Computed values

clean molybdenum (110) surface, reaction MoF6 → MoF4* + F* + F* at a full inhibitor layer of aniline (bound by aniline → C6H6N* + ½ H2; 2.6 per nm²), less one molecule per cell,, 1.54 nm² cell by r2SCAN+rVV10 (remark: not checked against measurements; from a constrained structure, not a true saddle) -> transition-state energy relative to the separated reactants -4.44 eV
amorphous-like RuO₂ layer on Ru(0001) with 3.8 surface OH per nm² (modelling Ru's native oxide), reaction O-H* + Ru(EtCp)2 → O-Ru(EtCp)* + EtCpH (Ru(EtCp)2 = bis(ethylcyclopentadienyl)ruthenium) at a full inhibitor layer of bis(dimethylamino)dimethylsilane (bound by SiMe2(NMe2)2 + H* → SiC4H12N* + C2H7N; 1.9 per nm²), less one molecule per cell,, 1.57 nm² cell by optB88-vdW//r2SCAN+rVV10 (remark: not checked against measurements; its electronic state is in doubt; one patch of a glass that a learned potential made) -> transition-state energy relative to the separated reactants 0.38 eV, ETS − EIS, with the adsorbed state as initial state (IS) 1.57 eV, transition-state energy difference between the inhibited and uninhibited surfaces (inhibited − uninhibited, each at its best site) 0.29 eV, E(adsorbed products) − E(separated reactants) 0.02 eV, net reaction energy with reactants and products at infinite separation 0.24 eV
clean tungsten (110) surface, reaction Hf(MeCp)2Me2 → C14H19Hf* + H* (by C-H scission; Hf(MeCp)2Me2 = dimethylbis(methylcyclopentadienyl)hafnium) at a full inhibitor layer of bis(dimethylamino)dimethylsilane (bound by SiMe2(NMe2)2 → SiC4H12N* + C2H6N*; 1.3 per nm²), less one molecule per cell,, 1.48 nm² cell by rev-vdW-DF2//r2SCAN+rVV10 (remark: not checked against measurements; a higher saddle may lie on the way) -> transition-state energy relative to the separated reactants -1.27 eV, ETS − EIS, with the adsorbed state as initial state (IS) 0.24 eV, transition-state energy difference between the inhibited and uninhibited surfaces (inhibited − uninhibited, each at its best site) 0.80 eV
clean cobalt (0001) surface, reaction Hf(NMe2)4 → Hf(NMe2)3* + NMe2* (Hf(NMe2)4 = tetrakis(dimethylamido)hafnium) at a full inhibitor layer of butanal (bound by butanal → C4H7O* + ½ H2; 6.1 per nm²), less one molecule per cell,, 1.47 nm² cell by r2SCAN+rVV10 (remark: not checked against measurements; a structure isn't fully relaxed; from a constrained structure, not a true saddle; the reference layer relaxed to a lower form) -> transition-state energy relative to the separated reactants 3.53 eV, ETS − EIS, with the adsorbed state as initial state (IS) 4.09 eV
Mo native oxide, modeled as a-MoO₃ with 4.1 OH/nm², reaction O-H* + Ru(tmm)(CO)3 → O-Ru(CO)3(tmm·H)* (Ru(tmm)(CO)3 = tricarbonyl(trimethylenemethane)ruthenium) at a full inhibitor layer of aniline (bound by aniline + OH* → C6H6N* + H2O; 2.7 per nm²), less one molecule per cell,, 1.46 nm² cell by rev-vdW-DF2//r2SCAN+rVV10 (remark: not checked against measurements; from a constrained structure, not a true saddle; one patch of a glass that a learned potential made) -> transition-state energy relative to the separated reactants 0.25 eV, ETS − EIS, with the adsorbed state as initial state (IS) 1.11 eV, transition-state energy difference between the inhibited and uninhibited surfaces (inhibited − uninhibited, each at its best site) 0.07 eV
methylated a-SiO₂ slab modeling SiOCH, bearing 2.8 Si-CH₃ groups and 1.4 OH groups per nm², reaction Co(CO)3(NO) → Co(CO)2(NO)* + CO at a full inhibitor layer of (dimethylamino)trimethylsilane (bound by SiMe3(NMe2) + H* → SiC3H9* + C2H7N; 0.7 per nm²), 1.45 nm² cell by optB88-vdW//r2SCAN+rVV10 (remark: not checked against measurements; from a constrained structure, not a true saddle; one patch of a glass that a learned potential made; the slab may have a lower form) -> transition-state energy relative to the separated reactants 0.66 eV, ETS − EIS, with the adsorbed state as initial state (IS) 1.39 eV, transition-state energy difference between the inhibited and uninhibited surfaces (inhibited − uninhibited, each at its best site) -0.14 eV
amorphous Si3N4 with 4.3 NH2 and 4.3 NH per nm², reaction N-H* + Hf(NMe2)4 → N-Hf(NMe2)3* + HNMe2 (Hf(NMe2)4 = tetrakis(dimethylamido)hafnium) at a full inhibitor layer of (3-aminopropyl)triethoxysilane (bound by APTES → SiC9H22NO3* + H*; 1.7 per nm²), 1.16 nm² cell by r2SCAN+rVV10 (remark: not checked against measurements; an unconfirmed saddle; its edge-sharing tetrahedra may be unusually reactive; one patch of a glass that a learned potential made; the reference layer relaxed to a lower form; the slab has a lower form) -> transition-state energy relative to the separated reactants -0.05 eV, ETS − EIS, with the adsorbed state as initial state (IS) 0.91 eV, transition-state energy difference between the inhibited and uninhibited surfaces (inhibited − uninhibited, each at its best site) 0.86 eV
clean iridium (111) surface, reaction Ru(EtCp)2 → Ru(EtCp)* + EtCp* (Ru(EtCp)2 = bis(ethylcyclopentadienyl)ruthenium) at a full inhibitor layer of aniline (bound by aniline → aniline*; 1.3 per nm²), less one molecule per cell,, 1.59 nm² cell by optB88-vdW//r2SCAN+rVV10 (remark: not checked against measurements; from a constrained structure, not a true saddle) -> transition-state energy relative to the separated reactants -1.68 eV, transition-state energy difference between the inhibited and uninhibited surfaces (inhibited − uninhibited, each at its best site) 0.26 eV
bare Ru(0001), reaction [C2H3O2]* + Ru(acac)2(CO)2 → [C2H3O2]Ru(acac)2(CO)* + CO (Ru(acac)2(CO)2 = bis(acetylacetonato)dicarbonylruthenium) at a full inhibitor layer of acetic acid (bound by AcOH → C2H3O2* + ½ H2; 7.6 per nm²), less one molecule per cell,, 1.57 nm² cell by r2SCAN+rVV10 (remark: not checked against measurements; an unconfirmed saddle; the top may be a constrained point on the way into the layer) -> transition-state energy relative to the separated reactants 2.16 eV, ETS − EIS, with the adsorbed state as initial state (IS) 3.11 eV
amorphous Ta₂O₅ surface with an OH density of 4.7 nm⁻² and chemisorbed O-Ru(EtCp)* formed when Ru(EtCp)(dmpd) reacts at O-H* and releases Hdmpd, reaction Ru(EtCp)* + H2 → RuH* + EtCpH, 1.27 nm² cell by HSE06-D3(BJ)//r2SCAN+rVV10 (remark: not checked against measurements; from a constrained structure, not a true saddle; one patch of a glass that a learned potential made; the precursor's own reaction is doubtful; the slab has a lower form) -> transition-state energy relative to the separated reactants 0.32 eV
clean rhodium (111) surface, reaction MoO2Cl2 → MoOCl2* + O* at a full inhibitor layer of butanethiol (bound by BuSH → C4H9S* + ½ H2; 7.0 per nm²), 0.99 nm² cell by r2SCAN+rVV10 (remark: not checked against measurements; an inhibitor lifts off the surface, over an unknown barrier; from a constrained structure, not a true saddle; includes a rearrangement of the surface; r2SCAN+rVV10's magnetism here may be an artefact; the inhibitors move aside, over an unknown barrier) -> transition-state energy relative to the separated reactants 4.64 eV, ETS − EIS, with the adsorbed state as initial state (IS) 5.18 eV, transition-state energy difference between the inhibited and uninhibited surfaces (inhibited − uninhibited, each at its best site) 6.28 eV
bare TaN(100), cubic phase, distorted, reaction HfCp(NMe2)3 → C11H22HfN3* + H* (by C-H scission, on the surface's metal atoms; HfCp(NMe2)3 = (cyclopentadienyl)tris(dimethylamido)hafnium), 1.54 nm² cell by RPBE//r2SCAN+rVV10 (remark: r2SCAN+rVV10 missed its lab check on barriers; a structure isn't fully relaxed; its electronic state is in doubt; the ideal slab's distortion is peculiar to this cell) -> transition-state energy relative to the separated reactants 1.58 eV
bare NiSi(010), in the setting Pnma, whose b is the shortest axis, reaction [C4H9S]* + Ru(tmm)(CO)3 → [C4H9S]Ru(tmm)(CO)2* + CO (Ru(tmm)(CO)3 = tricarbonyl(trimethylenemethane)ruthenium) at a full inhibitor layer of butanethiol (bound by BuSH → C4H9S* + H*; 4.4 per nm²), 1.13 nm² cell by r2SCAN+rVV10 (remark: not checked against measurements; a higher saddle may lie on the way; from a constrained structure, not a true saddle; the slab has a lower form) -> transition-state energy relative to the separated reactants 2.19 eV, ETS − EIS, with the adsorbed state as initial state (IS) 2.78 eV
Si(100)-(2×1), with one OH and one H on each dimer, and every OH on the same side of the row, reaction O-H* + MoCl5 → O-MoCl4* + HCl at a full inhibitor layer of (dimethylamino)trimethylsilane (bound by SiMe3(NMe2) + H* → SiC3H9* + C2H7N; 3.4 per nm²), less one molecule per cell,, 1.18 nm² cell by HSE06-D3(BJ)//r2SCAN+rVV10 (remark: not checked against measurements; its electronic state is in doubt) -> transition-state energy relative to the separated reactants 0.31 eV, transition-state energy difference between the inhibited and uninhibited surfaces (inhibited − uninhibited, each at its best site) 1.36 eV
amorphous WO₃ surface bearing 4.1 OH groups per square nanometer, a model of the native oxide on W metal, reaction [C4H9O3P]H* + MoO2Cl2 → [C4H9O3P]MoO2Cl* + HCl at a full inhibitor layer of butylphosphonic acid (bound by BuPO3H2 + OH* → PC4H10O3* + H2O; 1.4 per nm²), less one molecule per cell,, 1.46 nm² cell by optB88-vdW//r2SCAN+rVV10 (remark: not checked against measurements; a lower path may exist; from a constrained structure, not a true saddle; one patch of a glass that a learned potential made; the products lie above the transition state) -> transition-state energy relative to the separated reactants -0.22 eV
clean copper (111) surface, reaction [C5H7O2]* + Ru(PhEt)(Et-chd) → [C5H7O2]Ru(PhEt)* + Et-chd (Ru(PhEt)(Et-chd) = (1-ethyl-1,4-cyclohexadiene)(ethylbenzene)ruthenium) at a full inhibitor layer of acetylacetone (enol) (bound by Hacac → C5H7O2* + ½ H2; 2.7 per nm²), less one molecule per cell,, 1.48 nm² cell by rev-vdW-DF2//r2SCAN+rVV10 (remark: not checked against measurements; from a constrained structure, not a true saddle; the constraint may raise the top; the true top may be higher) -> transition-state energy relative to the separated reactants 0.77 eV, ETS − EIS, with the adsorbed state as initial state (IS) 1.74 eV
pristine Si–Co–Si trilayer-terminated CoSi₂(111), reaction [C6H5N]H* + HfCl4 → [C6H5N]HfCl3* + HCl at a full inhibitor layer of aniline (bound by aniline → C6H6N* + H*; 3.6 per nm²), 1.10 nm² cell by optB88-vdW//r2SCAN+rVV10 (remark: not checked against measurements; from a constrained structure, not a true saddle; the true top may be higher) -> transition-state energy relative to the separated reactants 0.83 eV, ETS − EIS, with the adsorbed state as initial state (IS) 1.57 eV
amorphous HfO2 with 6.7 OH per nm², reaction O-H* + Hf(NMe2)4 → O-Hf(NMe2)3* + HNMe2 (Hf(NMe2)4 = tetrakis(dimethylamido)hafnium) at a full inhibitor layer of butanoic acid (bound by nPrCOOH + OH* → C4H7O2* + H2O; 5.0 per nm²), less one molecule per cell,, 1.19 nm² cell by optB88-vdW//r2SCAN+rVV10 (remark: not checked against measurements; a surface atom is drawn up, over an unknown barrier; an unconfirmed saddle; one patch of a glass that a learned potential made; the top may be a constrained point on the way into the layer) -> transition-state energy relative to the separated reactants 0.15 eV, ETS − EIS, with the adsorbed state as initial state (IS) 1.29 eV, transition-state energy difference between the inhibited and uninhibited surfaces (inhibited − uninhibited, each at its best site) 2.17 eV
4H-SiC(0001), with one H on each top Si atom, reaction Si-H* + MoF6 → Si-F* + MoHF5, 0.98 nm² cell by optB88-vdW//r2SCAN+rVV10 (remark: r2SCAN+rVV10 missed its lab check on barriers; on the hexagonally stacked one of this polytype's two terraces) -> transition-state energy relative to the separated reactants 1.07 eV
clean TiN(100), reaction ZrCp(NMe2)3 → Zr(C5H5)(NMe2)2* + NMe2* (ZrCp(NMe2)3 = (cyclopentadienyl)tris(dimethylamido)zirconium) at a full inhibitor layer of aniline (bound by aniline → C6H6N* + ½ H2; 4.5 per nm²), 1.78 nm² cell by r2SCAN+rVV10 (remark: not checked against measurements; from a constrained structure, not a true saddle; the inhibitors move aside, over an unknown barrier) -> transition-state energy relative to the separated reactants 4.17 eV, transition-state energy difference between the inhibited and uninhibited surfaces (inhibited − uninhibited, each at its best site) 5.81 eV
GaN(0001), with OH on three in four of the top Ga atoms and H2O on the rest, reaction O-H* + MoF6 → O-MoF5* + HF, 1.05 nm² cell by optB88-vdW//r2SCAN+rVV10 (remark: r2SCAN+rVV10 missed its lab check on barriers; a higher saddle may lie on the way; the polar slab has an unscreened field; the slab has a lower form) -> transition-state energy relative to the separated reactants -0.96 eV
hydroxylated wurtzite ZnO(0001), with 5.6 bridging OH per nm², reaction O-[C3H9Si]* + HfCl4 → O-HfCl3* + [C3H9Si]Cl at a full inhibitor layer of (dimethylamino)trimethylsilane (bound by SiMe3(NMe2) + H* → SiC3H9* + C2H7N; 2.8 per nm²), 1.44 nm² cell by optB88-vdW//r2SCAN+rVV10 (remark: not checked against measurements; the polar slab has an unscreened field; the top may be a constrained point on the way into the layer) -> transition-state energy relative to the separated reactants 0.22 eV
hydroxylated (0001) surface of hexagonal La₂O₃ with 10.0 OH groups per nm², reaction [C6H6N]* + MoCl5 → Cl* + [C6H6N]MoCl4 at a full inhibitor layer of aniline (bound by aniline + OH* → C6H6N* + H2O; 3.3 per nm²), 1.20 nm² cell by rev-vdW-DF2//r2SCAN+rVV10 (remark: not checked against measurements; from a constrained structure, not a true saddle; the constraint may raise the top; the slab has a lower form; the surface has many forms, and lower ones may exist) -> transition-state energy relative to the separated reactants -0.48 eV